Simulation summary

compound & symmetry & case & functional & remark & result \\
\hline
a-SiCN:H with 39 at.% H (modeled as Si$_{36}$N$_{22}$C$_{28}$H$_{54}$) & - & reaction Si-H + CH3OH → Si-OCH3 + H2 of one molecule with one Si-H bond, at one 1.49 Å bond picked as typical, with the attacked Si bonded to 1 H, 2 N and 1 C, and the leaving H to 1 Si & transition-state theory on r2SCAN+rVV10 & not checked against measurements; the glass is a bond-switching model; no tunnelling or back reaction & log10 of the pre-exponential factor in s⁻¹ at 900 °C, including the zero-point contribution 13.1 \\
SiC & P63mc & V on Si's site at the quadruple Shockley stacking fault (4,4) on (0001), 4H polytype, Zhdanov numbers counted towards the Si face, charge +1 & r2SCAN (VASP) & not checked against measurements; uncertain by about 0.01 eV from the potential step across the fault & energy change on moving the guest from a bulk cubic site on its lower-energy side of the polar fault to the site nearest the fault plane (negative if bound) 0.125 eV; energy change on moving the guest from a bulk cubic site on its lower-energy side of the polar fault to the lowest-energy site near the fault (negative if bound) 0.081 eV \\
bixbyite indium(III) oxide & Ia$\bar{3}$, No. 206 & substitutional Ru on the In site, on the 8a site with 6 O neighbours at a mean 2.18 Å & DD-RSH-CAM & the carriers may be the host's own; a charge may not be stable; a further charge may be stable & most positive thermodynamically stable charge state 3 e \\
H atom transfer from adsorbed HCN to the Si-terminated TaSi$_2$(10$\bar{1}$2) surface, leaving CN* & - & - & harmonic transition-state theory on rev-vdW-DF2 & this method missed its lab check on barriers; the surface itself rearranges & lg(k$_{fwd}$/s⁻¹) at 200 °C 3.6; lg(k$_{fwd}$/s⁻¹) at 300 °C 5.4; lg(k$_{fwd}$/s⁻¹) at 400 °C 6.7; 300 °C reverse rate constant per site at unit coverages, log10(k/s⁻¹) 7.4; log10 of the reaction probability per incident gas molecule at 300 °C 0.0 \\
gas-phase dissociative electron attachment e⁻ + SiH2MeCl → SiH2Me + Cl⁻ & - & - & ωB97M-V//ωB97X-D3(BJ) & not checked against measurements & thermodynamic threshold energy at 0 K 1.29 eV \\
amorphous Ga-Zn-O with Ga:Zn = 2:1 & - & Ga atom (bonded to 4 O; 2.64 Å from the defect) at interstitial H (charge +1; as a hydroxyl; nearest metals Ga at 2.2 Å, Ga at 2.3 Å, Ga at 2.6 Å, Ga at 2.8 Å and Ga at 3.4 Å) & r2SCAN meta-GGA & such values missed their lab check; a learned potential made the glass & ⁷¹Ga quadrupolar coupling constant C_Q -11.0 MHz; quadrupole asymmetry parameter η 0.74 \\
amorphous HfO$_2$ with 6.7 OH/nm² & - & reaction Hf(NMe2)4 → Hf(NMe2)3* + NMe2* (Hf(NMe2)4 = tetrakis(dimethylamido)hafnium), 1.19 nm² cell & optB88-vdW//r2SCAN+rVV10 & r2SCAN+rVV10 missed its lab check on barriers; one patch of a glass that a learned potential made & ΔE‡ relative to the separated reactants -2.06 eV \\
amorphous In-Ga-Zn oxide (In:Ga:Zn = 5:1:6) & - & O atom (bonded to 2 In, 1 Ga and 1 Zn; 2.49 Å from the defect) at an O vacancy (charge +2; the missing O was bonded to 1 In, 1 Ga and 2 Zn; nearest metals Zn at 2.0 Å, Ga at 2.1 Å, In at 2.3 Å, Zn at 2.8 Å and Zn at 3.0 Å) & LAK on r2SCAN geometries & such values missed their lab check; a learned potential made the glass & ¹⁷O NMR quadrupolar coupling parameter C_Q -2.83 MHz \\
reactant complex of the gas-phase reaction HfCpCl3 + SiF(OSiH3)3 → HfCl3F + Si(OSiH3)3(cyclo[CHCHCHCHCH]) & - & singlet; second reactant: a molecular model of a fluoride; surface modeled: silica & ωB97M-V//ωB97X-D3(BJ) & not checked against measurements & enthalpy minus the summed enthalpies of the isolated reactants, all at 298 K -32.7 kJ mol⁻¹ \\
gaseous Ru(HCOO)(dmpd) & - & dmpd: 2,4-dimethylpentadienyl & ωB97X-D3(BJ) & - & μ$_{tot}$ 2.14 D \\
low-density amorphous structure of InGaZnO$_4$ at 5.24 grams per cubic centimetre & - & Zn atom (bonded to 4 O; 2.43 Å from the defect) at interstitial H (charge +1; as a hydroxyl; nearest metals Zn at 2.4 Å, In at 2.6 Å, In at 2.9 Å, In at 3.1 Å and Ga at 3.2 Å) & LAK on r2SCAN geometries & such values missed their lab check; a learned potential made the glass & ⁶⁷Zn C_Q -21.3 MHz \\
HfF$_4$ (bulk) & C2/c & etch reaction HfF4(s) + 3 HCOOH(g) → HfF(HCOO)3(g) + 3 HF(g) & HSE06-D3(BJ)//r2SCAN+rVV10 & only r2SCAN+rVV10 has a lab check's verdict & overall reaction energy per atom removed 2.86 eV \\
amorphous multicomponent oxide with In, Ga and Zn cations in a mole ratio of 2:2:1 & - & O atom (neighbours Ga at 1.92 Å (which has 5 O), In at 2.05 Å (5 O), In at 2.12 Å (6 O)), defect-free, quenched sample 4 & HSE06 ΔSCF on r2SCAN geometries & not checked against measurements; a learned potential made the glass & O 1s BE shift vs. mean O BE of the defect-free film -0.56 eV \\
the reaction AlFI2* → AlFI* + I* on Al/Ni-terminated NiAl(110) & - & - & harmonic transition-state theory on r2SCAN+rVV10//rev-vdW-DF2 & the same calculation in rev-vdW-DF2 missed its lab check on barriers; a bond is so stretched that an adsorbate may be little more than its pieces & lg(k$_{fwd}$/s⁻¹) at 200 °C 10.0; lg(k$_{fwd}$/s⁻¹) at 300 °C 10.4; lg(k$_{fwd}$/s⁻¹) at 400 °C 10.7 \\
RhCl3(ads) → RhCl2(ads) + Cl(ads) on Si-terminated RhSi(011) (MnP type, axes b < a < c) & - & - & RPBE//rev-vdW-DF2 & the barrier may be too low, as DFT didn't follow the whole path; it probably has a faster way to split & activation barrier relative to the adsorbed reactant 0.50 eV; E$_{TS}$ − E(gas-phase reactant) -2.88 eV \\
RbTe6 & C2/c & r2SCAN structure, axes b < a < c & r2SCAN with spin–orbit coupling + Boltzmann transport with a constant mean free path & the same calculation in r2SCAN missed its lab check; without dispersion, so weakly bound layers or chains may lie too far apart; so anisotropic that a polycrystal's value can lie far from the mean; numerically unsure, as it hardly conducts in one direction & direction-averaged ordinary low-field Hall coefficient R$_H$ at 295 K (negative for electrons) 9.14 ×10⁻¹⁰ m³/C \\
reaction MoOCl4* + Si* → MoOCl3* + SiCl* on Si-terminated hexagonal MoSi2(10-11) & - & - & harmonic transition-state theory on RPBE//rev-vdW-DF2 & - & common logarithm of the rate constant of the forward reaction in s⁻¹ per site, at 200 °C and unit coverages 6.6; common logarithm of the rate constant of the forward reaction in s⁻¹ per site, at 300 °C and unit coverages 7.8; common logarithm of the rate constant of the forward reaction in s⁻¹ per site, at 400 °C and unit coverages 8.7; 300 °C reverse rate constant per site at unit coverages, log10(k/s⁻¹) 0.4 \\
reaction H$_2$* + Cl* → HCl* + H* on Co/Si-terminated CoSi$_2$(110) & - & - & harmonic transition-state theory on RPBE//rev-vdW-DF2 & - & common logarithm of the rate constant of the forward reaction in s⁻¹ per site, at 200 °C and unit coverages 1.7; common logarithm of the rate constant of the forward reaction in s⁻¹ per site, at 300 °C and unit coverages 3.6; common logarithm of the rate constant of the forward reaction in s⁻¹ per site, at 400 °C and unit coverages 5.0; 300 °C reverse rate constant per site at unit coverages, log10(k/s⁻¹) 9.9 \\
amorphous indium gallium zinc oxide (In:Ga:Zn = 4:1:1 in atomic ratio) with interstitial hydrogen & - & charge -1, with H bonded to In at 1.81 Å, In at 1.89 Å, and 2.71 Å from the nearest O & r2SCAN meta-GGA & a learned potential made the glass; this method's wavenumbers just missed their lab check & maximum harmonic vibrational wavenumber of H 1729 cm⁻¹; Bader charge of H -0.43 e \\
the L12 Al3Sc(111) / 3.5 F atoms per nm² / L12 Al3Sc(111) junction & - & listed from the bottom up, close-packed rows parallel, the two leads aligned & GGA-PBEsol & the same calculation in r2SCAN missed its lab check; an idealized interface; the parted faces rebuild & work of separation at the weakest cut 1.90 J/m^2 \\
TiC (titanium monocarbide) & Fm$\bar{3}$m, No. 225 & random substitution of carbon by nitrogen, 2.9 per 100 lattice sites, or 6% of the C sites & LDA on PBEsol geometries & - & N(E$_F$) 0.17 states/(eV atom) \\
Rh (rhodium metal) & Fm$\bar{3}$m, No. 225 & P at a vacancy trap site, vacancies in equilibrium, under 1 bar of P2, if no compound forms & r2SCAN meta-GGA & not checked against measurements; it has a very soft mode at the vacancy, so its vibrations are rough; beyond the dilute limit, so only a formal value & base-10 logarithm of the solid solubility of phosphorus at 100 °C in atoms per matrix atom 14.7; base-10 logarithm of the solid solubility of phosphorus at 400 °C in atoms per matrix atom 7.1; base-10 logarithm of the solid solubility of phosphorus at 800 °C in atoms per matrix atom 3.7 \\
CN on Co(0001) & - & 0.85 nm² cell & rev-vdW-DF2 & - & work function for an areal density of 1.2 adsorbates per nm² 5.33 eV; mean atoms-in-molecules (Bader) net charge per adsorbate at 1.2 per square nanometre -0.94 e; work function for an areal density of 2.4 adsorbates per nm² 5.41 eV; mean atoms-in-molecules (Bader) net charge per adsorbate at 2.4 per square nanometre -0.92 e; work function for an areal density of 3.5 adsorbates per nm² 5.61 eV; mean atoms-in-molecules (Bader) net charge per adsorbate at 3.5 per square nanometre -0.92 e \\
the fourth intermediate in the aqueous cleavage of the Si-N bond of Si(NH2)2F-NHSiH3 (a cluster model of silicon nitride) by F⁻ & - & 3 further explicit waters, etchant at 1 mol/L, associative path; at this point: adduct & B3LYP-D4/C-PCM & - & Si-N bond distance (bond to the leaving group) 1.998 Å; new Si–O bond length 1.737 Å; angle θ between the newly formed bond and the bond to the leaving group (LG) 91 ° \\
CNH2 adsorbed on N/Ti-terminated TiN(100) & - & - & RPBE//rev-vdW-DF2 & the same calculation in rev-vdW-DF2 missed its lab check & formation energy (gas-phase references: CH$_4$, NH$_3$, H$_2$) 3.49 eV \\
amorphous SiO2 with 4.1 OH per nm² & - & reaction O-H* + Ru(dmpd)2 → O-Ru(dmpd)* + Hdmpd (Ru(dmpd)2 = bis(2,4-dimethylpentadienyl)ruthenium), 1.45 nm² cell & rev-vdW-DF2//r2SCAN+rVV10 & r2SCAN+rVV10 missed its lab check on barriers; a higher saddle may lie on the way; a lower path may exist; one patch of a glass that a learned potential made; the saddle may be that of another motion; the slab has a lower form & activation barrier from the adsorbed state 1.32 eV; ΔE‡ relative to the separated reactants 0.18 eV \\
gaseous IrO2H2 & - & name: dihydridodioxoiridium & PBE0-D3(BJ)//ωB97X-D3(BJ) & not checked against measurements & IE_v 9.72 eV; adiabatic ionization energy (AIE) 9.36 eV; electron affinity at the fixed neutral geometry 1.45 eV \\
Pt/Pt(111), single adatom at an A-type step & - & - & r2SCAN+rVV10 & this method missed its lab check on metal adatoms; the slab's magnetism may be an artefact & adatom adsorption energy at the lower step edge, referenced to the isolated atom (negative if bound) -5.754 eV \\
amorphous phase of Zn$_2$SiO$_4$ & - & reaction Si-O + HF → Si-F + H-O of one molecule with one Si-O bond, at one 1.6 Å bond picked for a low transition state, with the attacked Si bonded to 4 O, and the leaving O to 1 Si and 1 Zn at an angle of 109° to the bond & r2SCAN on r2SCAN+rVV10 geometries & barely checked against measurements; a learned potential made the glass; other bonds change too; probably about 0.2 eV too low, to judge by coupled cluster on molecules; the search is unsure in glasses with a metal; a higher saddle may lie on the way & reaction barrier measured from the free molecule and the empty glass -0.42 eV \\
clean (110) surface of molybdenum in comparison with amorphous SiO$_2$ bearing 4.1 OH per square nanometer & - & initial uptake of MoCl5 after the inhibitor pyrrole (100 Pa; a layer with a one-molecule gap in each cell wherever it stays), precursor at 10 Pa & transition-state theory on rev-vdW-DF2//r2SCAN+rVV10 (no better than guessing on published processes) & this method missed its lab check on sticking probabilities; first steps on ideal surfaces, not a film's selectivity; one patch of a glass that a learned potential made; the slab has a lower form; this approach missed its lab check on selectivity; uptake on Mo(110) is rough; uptake on SiO2 is rough & log10 of the uptake rate ratio of Mo(110) to SiO$_2$ at 250 °C 2.0; log10 of the uptake rate ratio of Mo(110) to SiO$_2$ at 400 °C 2.5 \\
amorphous multicomponent oxide with In, Ga and Zn cations in a mole ratio of 2:1:1 & - & O atom (neighbours Zn at 1.99 Å (which has 4 O), Zn at 2.02 Å (5 O), Zn at 2.06 Å (4 O), In at 2.22 Å (6 O)), defect-free, quenched sample 6 & r2SCAN meta-GGA & not checked against measurements; a learned potential made the glass & initial-state oxygen 1s core-electron binding energy minus its mean value in the film without defects 0.17 eV \\
Ir$_3$Li & Imm2, No. 44 & r2SCAN structure, axes a < c < b & PBEsol + Boltzmann transport with a constant mean free path & not checked against measurements & [ρ(B) − ρ(0)]/ρ(0) (orbital, B ⊥ J, mean of three axes, Bλ = 100 T nm) 0.77 %; [ρ(B) − ρ(0)]/ρ(0) (orbital, B ⊥ J, mean of three axes, Bλ = 1000 T nm) 27 %; longitudinal orbital MR (three-axis average, field × mean free path = 100 T nm) 0.24 %; longitudinal orbital MR (three-axis average, field × mean free path = 1000 T nm) 7.3 % \\